- Zr₂CBi (P6₃/mmc): r2SCAN meta-GGA K_0 128 GPa